Formula  Symmetry  System  Theory  Remark  Result  observed
WK2Br6  Fm-3m  -  GGA-PBE  doubtful  density of states N(E) averaged over approximately E_F ± 0.4 eV 0.761 states/eV per atom  -
Fe3Mn2  Immm  (001) slab, 18.8 Å slab  PET-OMat-S (machine-learned potential)  -  surface energy γ 2.73 J m-2  -
beta-SiC  -  (110) slab, hydrogen-terminated film, 10.8 Å thick  GGA-PBEsol  -  electron affinity (EA) 3.37 eV  -
SnHfS4  Imma  (110) slab, 5.1 Å slab  GGA-PBE  -  E_vac − E_VBM 5.98 eV  -
PtIrTi2Si4  Pm  titanium-site zirconium (Zr_{Ti}) (site 2 of 2), sublattice concentration 1/8  GGA-PBEsol  -  density of states N(E) averaged over approximately E_F ± 0.4 eV 0.459 states/eV per atom  -
Mg2GaAl3O8  R-3m  neutral Al vacancy, 28-atom cell, from the pure elements  GGA-PBE  doubtful: it includes the strain energy of another functional's geometry  energy of formation 11.63 eV  -
ordered SiSe1.5S0.5  C2  -  PET-OMat-S (machine-learned potential)  -  bulk modulus K 20 GPa  -
low cristobalite (SiO2)  -  (100) slab, 10.2 Å slab  HSE  -  E_vac − E_VBM 8.26 eV  SiO2 (amorphous): ionisation energy = 9.4 eV
TiSiC2  P63mc  neutral Si-on-C antisite (next to 3 Si and 1 Ti), 32-atom cell, from the pure elements  GGA-PBE  -  energy of formation 1.94 eV  -
TaVNbTiO8  Pm  -  r²SCAN  doubtful: the cell and its end members may not have kept one structure  energy of mixing ΔE_mix (reference states: TiNb2TaO8 and TiV2TaO8, both in space group Pm) -46.39 meV per atom  -
ScSbSe2Te  R3m  -  rev-vdW-DF2  -  lowest q = 0 optical phonon frequency ν_opt (minus sign if imaginary) 49.77 cm-1  -
ordered Ga0.5Al0.5P  P-4m2  -  SevenNet-0 (machine-learned potential)  -  average volume per atom 20.9 Å3/atom  -
Ti2SeS2Te  P3m1  -  rev-vdW-DF2  -  density of states N(E) averaged over approximately E_F ± 0.4 eV 0.613 states/eV per atom  -
ordered SrAl0.75In0.25Sn  P3m1  -  LAK  -  density of states N(E) averaged over approximately E_F ± 0.4 eV 0.195 states/eV per atom  -
ordered Ta0.5Nb0.5S2  P2/m  -  PBE+D3(BJ)  -  density of states N(E) averaged over approximately E_F ± 0.2 eV 0.511 states/eV per atom  -
Ta4Co8Al3Ag  I4/mmm  -  GGA-PBE  -  density of states N(E) averaged over approximately E_F ± 0.4 eV 0.732 states/eV per atom; DOS spin polarization near E_F 19.48 %; maximum site-projected spin moment 0.652 μB; energy of mixing ΔE_mix (reference states: TaCo2Ag and TaCo2Al, both in space group P4/mmm) -4.049 meV per atom  -